First-principles data

Compound; Symmetry; System; measured; Theory; Refractive index at 589 nm with excitons
Zn2SnGe2O8; #12; -; -; HSE06+BSE; 2.001
Mg2SiO4; #164; +2.4% uniaxial strain along [1-100], other dimensions held; unstrained Mg2SiO4 (orthorhombic, Pnma): refractive index = 1.65 (at 589 nm); HSE06+BSE; 1.753
Y2LuAlO6; #148; -2% biaxial strain in the (10-10) plane; -; HSE06+BSE; 2.094
Mg2SnSiN4; #121; at 8 GPa; -; HSE06+BSE; 2.302